Computed values

With DFT-r2SCAN, we obtain for the orthorhombic PtSrH$_4$(001) surface [Immm, no. 71] (t$_{film}$ = 14.0 Å) a surface energy of 0.28 J/m².

With DFT (LDA), we obtain for the orthorhombic Bi$_2$Ca$_3$NaH(100) surface [Immm, no. 71] (t$_{film}$ = 6.9 Å) (remark: doubtful: it includes the strain energy of another functional's geometry) a surface energy of 0.99 J/m².

With DFT (LDA), we obtain for the (11-20) surface of Ba2PtNi [R3m] (4.3 Å film) (remark: doubtful: it includes the strain energy of another functional's geometry) a surface energy of 0.96 J/m².

With MS0, we obtain for the trigonal Au$_4$Y$_2$Mg$_3$(0001) surface [P$\bar{3}$m1, no. 164] (t$_{film}$ = 9.5 Å) (remark: doubtful: it includes the strain energy of another functional's geometry) a surface energy of 0.79 J/m².

Calculations on the tetragonal In$_2$CuAgSe$_4$(100) surface [I$\bar{4}$2m, no. 121] (t$_{film}$ = 8.9 Å) with HSEsol (remark: doubtful: it includes the strain energy of another functional's geometry) yield a surface energy of 0.86 J/m².

Calculations on the (0001) surface of RhPt4 [R-3m] (11.2 Å film) with DFT-r2SCAN yield a surface energy of 1.57 J/m².

Calculations on the rhombohedral BiY$_2$Te(11$\bar{2}$0) surface [R$\bar{3}$m, no. 166] (t$_{film}$ = 6.6 Å) with DFT-PBEsol yield a surface energy of 0.95 J/m².

With r2SCAN+rVV10, we obtain for the tetragonal InIr$_2$Ti(110) surface [P4/mmm, no. 123] (t$_{film}$ = 6.3 Å) a surface energy of 2.28 J/m².

Calculations on the monoclinic Al$_2$InP$_2$As(010) surface [Cm, no. 8] (t$_{film}$ = 6.0 Å) with DFT-HSE06 yield a surface energy of 0.87 J/m².

Calculations on the tetragonal Cr$_8$Mo(101) surface [I4/mmm, no. 139] (t$_{film}$ = 8.1 Å) with DFT-PBEsol yield a surface energy of 3.70 J/m².

Calculations on the orthorhombic PdPtLa$_2$Mg$_4$(010) surface [Amm2, no. 38] (t$_{film}$ = 4.3 Å) with HISS (remark: doubtful: it includes the strain energy of another functional's geometry) yield a surface energy of 0.88 J/m².

Calculations on the orthorhombic W$_6$Ta$_5$Ti(001) surface [Immm, no. 71] (t$_{film}$ = 20.3 Å) with vdW-DF2 (remark: doubtful: it includes the strain energy of another functional's geometry) yield a surface energy of 2.39 J/m².

Calculations on the rock-salt PbTe(110) surface (t$_{film}$ = 13.7 Å) with DFT-r2SCAN yield a surface energy of 0.30 J/m².

With r2SCAN+SOC, we obtain for the (101) surface of Sc3Au2Cu [P4/mmm] (9.4 Å film) (remark: doubtful: it includes the strain energy of another functional's geometry) a surface energy of 1.63 J/m².

With DFT-r2SCAN, we obtain for the (101) surface of LaCu2P2 [I4/mmm] (11.0 Å film) a surface energy of 1.05 J/m².

Calculations on the tetragonal CuAg$_4$(110) surface [P4/mmm, no. 123] (t$_{film}$ = 4.0 Å) with DFT-HSE06 (remark: doubtful: it includes the strain energy of another functional's geometry) yield a surface energy of 0.91 J/m².